Calculated properties

FeNi7 [Fm-3m, #225], (110) face, terminated by 4 Ni over FeNi3
functional: r2SCAN
vacuum work function: 4.30 eV

barium tetratitanate [Pmmn, #59], Ti self-interstitial
functional: HSE06
remark: further charges may be stable
zero-phonon line (ZPL) for hole capture at q = +3: 3.35 eV
Franck-Condon shift dFC for capture of a hole by a center of charge +3: 1.01 eV
avg. phonon energy (h⁺ capture at q = +3): 78 meV
Huang–Rhys factor S (lower bound, hole capture, q = +3): 12.9
crossing-point barrier for nonradiative multiphonon hole capture by the center in charge state +3: 1.35 eV
luminescence peak if a centre of charge +3 captures a hole radiatively: 2.34 eV

CaNb2O6 [Pbcn], (100) surface, ending in half a plane of Ca over O, from the bulk band edges
functional: HSE06
ionisation energy: 4.69 eV

enargite-type copper selenophosphate, Cr atom occupying a Cu lattice site, under growth conditions most conducive to the defect, on the 2a site at (0, 0.15, 0)
functional: r²SCAN with HSE06 band edges
energy of formation for net charge +1 with the electron chemical potential at the VBM: 1.94 eV
energy of formation for net charge 0 with the electron chemical potential at the VBM: 1.87 eV
energy of formation for net charge -1 with the electron chemical potential at the VBM: 3.03 eV

cubic Laves phase ZrIr2, (311) face, terminated by Ir over Zr and, on the other side, terminated by Zr over 3 Ir
functional: r2SCAN
surface energy γ̄ (mean of top and bottom surfaces): 2.22 J m⁻²
mean surface stress (fxx + fyy)/2 (tension positive): 2.8 N/m

Cu12Sb3AsS16 [Amm2, #38], (100) face, terminated by CuSbS2 over S, 2 Cu, S, CuSbS2 and Cu2S2 and, on the other side, terminated by S over 2 Cu, S, CuSbS2 and Cu2S2
functional: r2SCAN
surface energy γ̄ (mean of top and bottom surfaces): 0.35 J m⁻²
mean surface stress (fxx + fyy)/2 (tension positive): 0.7 N/m

MgCdTe2 [P-4m2, #115], Cd self-interstitial
functional: r²SCAN+rVV10 with HSE06 band edges
remark: further charges may be stable
zero-phonon line (ZPL) for hole capture at q = +1: 1.57 eV
Franck-Condon shift dFC for capture of a hole by a center of charge +1: 0.33 eV
avg. phonon energy (h⁺ capture at q = +1): 19 meV
Huang–Rhys factor S (lower bound, hole capture, q = +1): 17.3
crossing-point barrier for nonradiative multiphonon hole capture by the center in charge state +1: 1.17 eV
luminescence peak if a centre of charge +1 captures a hole radiatively: 1.24 eV

CaIn2HfO6 [R3, #146], (01-12) face, terminated by 2 O over CaHf, from the bulk band edges
functional: r2SCAN
EA: 2.47 eV

wurtzite AlN [P63mc], Y on Al's site next to Zr on Al's site
functional: HSE06
defect magnetic moment μ in the q = +1 state: 0 μ_B
defect magnetic moment μ in the q = 0 state: 1 μ_B
defect magnetic moment μ in the q = -1 state: 2 μ_B

CeCo4B4-type YRh4B4, one boron and one rhodium atom with their lattice sites swapped, charge: 0
functional: r2SCAN
site-exchange energy for two neighboring atoms: 2.15 eV

NaCuZrS3 [Cmcm], interstitial S, in the growth that favours it most
functional: r²SCAN with HSE06 band edges
remark: further charges may be stable
energy of formation for net charge 0 with the electron chemical potential at the VBM: 1.60 eV
energy of formation for net charge -1 with the electron chemical potential at the VBM: 3.16 eV
energy of formation for net charge -2 with the electron chemical potential at the VBM: 4.83 eV

Cu2NiSiO5 [C2/m, #12], (11-1) face, terminated by Cu over Cu and O, from the bulk band edges
functional: r²SCAN+U
ionisation energy: 5.55 eV

cesium tetrachlorogallate [Pnma, #62], (100) face, terminated by Cl over Cs
functional: r²SCAN+rVV10
displacement of surface chlorine atoms away from the middle of the slab: 0.13 angstrom

YNi4In [F-43m, #216], (110) face, terminated by half a layer of Ni over YNi2In
functional: r2SCAN
surface formation energy: 1.77 J m⁻²

stannite Cu2BeSnS4, Cu antisite on the Be site
functional: r²SCAN with HSE06 band edges
transition level ε(0/−1) measured from the VBM: 0.76 eV
transition level ε(0/−1) measured down from the CBM: 0.39 eV

Ca2GeO4 [Pnma], Al on Ge's site
functional: r²SCAN with HSE06 band edges
remark: further charges may be stable
number of unpaired spins in charge state 0: 1
number of unpaired spins in charge state -1: 0.00